{"formula": "MgGeF6", "sg": "Fm-3m", "xc": "G0W0+BSE", "binding energy E_bind of the lowest momentum-direct exciton [eV]": 2.651, "spectral position of the lowest-energy bright exciton [eV]": 9.432, "refractive index at 589 nm including excitonic effects": 1.354}
{"formula": "AlAsO4", "sg": "I41/amd", "xc": "HSE06+BSE", "binding energy E_bind of the lowest momentum-direct exciton [eV]": 0.571, "refractive index at 589 nm including excitonic effects": 1.899, "experimental value": "AlAsO4 (trigonal, P3121): refractive index = 1.596 (at 589.6 nm)"}